tetragonal KIn2ClBr2(110) slab in No. 139, 12.9 Å film; HLE16; ionization energy: 5.78 eV